ZrTe2 [P-3m1], freestanding sheet, 1 layer | LDA (remark: doubtful: it includes the strain energy of another functional's geometry) | E_f: -0.81 eV per atom
WMoO4 [Cm] | PBE+D3(BJ) | directionally averaged hole effective mass (harmonic mean): 0.483 m_e | modulus of rigidity (Hill average): 58.92 GPa | modulus of elasticity (Hill average): 148.9 GPa | Voigt-Reuss-Hill Poisson ratio ν_VRH: 0.263
Cd4S3Te [P3m1] | r2SCAN | V/N: 27.7 A^3/atom
Nb2RhGa [Pmmm] | MACE-MPA-0 (machine-learned potential) | V/N: 16.2 A^3/atom